Computed values

Calculations on LaHfNO2 [I212121] with SevenNet-l3i5 (machine-learned potential) yield an E − E(Pmma) of -122.8 meV/atom.
With PBE, we obtain for bismuth [Pmma, orthorhombic] (P2/m before relaxation) (remark: doubtful: it includes the strain energy of another functional's geometry) an E − E(Pmma) of -0.030 meV/atom.